Simulation summary

With DFT-r2SCAN, we obtain for NaZnSi (P4/nmm) a net magnetization of 0.00 μB/atom.

With DFT-r2SCAN, we obtain for ZnHfF₆ (P4₂/m) a net magnetization of 0.00 μB/atom.

Calculations on Sc₂InN (P6₃/mmc) with DFT-PBEsol yield a net magnetization of 0.00 μB/atom.

With DFT-r2SCAN, we obtain for K₃As (P6₃/mmc) a net magnetization of 0.00 μB/atom.

With DFT-r2SCAN, we obtain for BaIrB (Cmce) a net magnetization of 0.00 μB/atom.

Calculations on Y₃CI₄ (P2₁/m) with r²SCAN+rVV10 yield a net magnetization of 0.00 μB/atom.

With DFT-PBEsol, we obtain for BaTi4S8 (R-3m) a net magnetization of 0.00 μB/atom.

Calculations on Cs3HoS3 (C2/m) with r²SCAN+rVV10 (remark: 4f moments left out) yield a net magnetization of 0.00 μB/atom.

With DFT-HSE06, we obtain for TaO(PO₄) (Cc) a net magnetization of 0.00 μB/atom.

Calculations on CaMo₂Al₂₀ (Fd3̄m) with DFT-r2SCAN yield a net magnetization of 0.00 μB/atom.

With DFT-r2SCAN, we obtain for Li₂SiP₂ (P4̄m2) a net magnetization of 0.00 μB/atom.

Calculations on Ga(NH₃)I₃ (R3) with r²SCAN+D4 yield a net magnetization of 0.00 μB/atom.

Calculations on TlScS₂ (R3̄m) with r²SCAN+rVV10 yield a net magnetization of 0.00 μB/atom.

With DFT-r2SCAN, we obtain for NaLiAl (Imma) a net magnetization of 0.00 μB/atom.

With DFT-r2SCAN, we obtain for ZrNbTc (I4mm) a net magnetization of 0.00 μB/atom.

Calculations on D023 Pd₃Tl with DFT-r2SCAN yield a net magnetization of 0.00 μB/atom.

Calculations on SbTeI (R3m) with HSE06+D3 yield a net magnetization of 0.00 μB/atom.

With DFT-r2SCAN, we obtain for CdAlSbTe (P3m1) a net magnetization of 0.00 μB/atom.

With r²SCAN+D4, we obtain for Cu₂ZrCl₆ (C2) a net magnetization of 0.00 μB/atom.

With DFT-r2SCAN, we obtain for K2ZrV2O8 (P-3) a net magnetization of 0.00 μB/atom.

Calculations on Rb2BaBiH (P4/mmm) with DFT-r2SCAN yield a net magnetization of 0.00 μB/atom.

With DFT-r2SCAN, we obtain for BaPdF₆ (R3̄m) a net magnetization of 0.00 μB/atom.

With r²SCAN+rVV10, we obtain for Cs₂AgNbTe₄ (Fddd) a net magnetization of 0.00 μB/atom.

Calculations on Rh₄SnB₂ (I4/mcm) with DFT-r2SCAN yield a net magnetization of 0.00 μB/atom.

With optB86b-vdW, we obtain for Hg4(BF4)F (Cm) a net magnetization of 0.00 μB/atom.

With DFT-r2SCAN, we obtain for ReAlGe (P4/nmm) a net magnetization of 0.00 μB/atom.

With DFT-r2SCAN, we obtain for Na₂LiAuSe₂ (Ibam) a net magnetization of 0.00 μB/atom.

Calculations on KN₃ (R3̄m) with DFT-r2SCAN yield a net magnetization of 0.00 μB/atom.

With DFT-r2SCAN, we obtain for Pd3CuH4 (Pm-3m) a net magnetization of 0.00 μB/atom.

With DFT (LDA), we obtain for Na₃NiGe₃ (Cmcm) a net magnetization of 0.00 μB/atom.

With DFT-PBEsol, we obtain for CaLu₃Pd₄ (Im3̄m) a net magnetization of 0.00 μB/atom.

Calculations on antiperovskite La₃AlN (Pm3̄m) with DFT-r2SCAN yield a net magnetization of 0.00 μB/atom.